Within HSE06 hybrid DFT, MgCdSn2F12 in I4/mmm (remark: doubtful: it includes the strain energy of another functional's geometry) is found to have an energy of mixing ΔE_mix (reference states: MgSnF6 and CdSnF6, both in space group P4/mmm) of -16.19 meV/atom.